Computed values

Compound; Symmetry; Method; Theoretical band gap [eV]
MgHgZn2Se4; I-42m, no. 121; DD-r2SCANH with spin-orbit coupling; 2.32
CaZn; Cmcm, no. 63; r2SCAN meta-GGA; 0.00
Cu4Hg8AuGa3S16; I-4, no. 82; HSE06 hybrid DFT; 0.00
Co7GeB16O32; C2, no. 5; r2SCAN+U; 2.08